We ran r2SCAN on the (111) Cu15Si4-type Li15Ge4 surface and found that its surface formation energy is 0.7 J m-2.

When the (112) surface of Mn3Co4Ga (I4/mmm) is calculated with r2SCAN, the surface formation energy is 2.1 J m-2.

When the (10-1) monoclinic LaIn7Se20 surface (Cm) is calculated with r2SCAN+rVV10 (remark: perhaps lowered by a distortion), the surface formation energy is 0.2 J m-2.

We ran r2SCAN on the (100) tetragonal Mn6Zn2CN surface (P4/mmm) and found that its surface formation energy is 1.4 J m-2.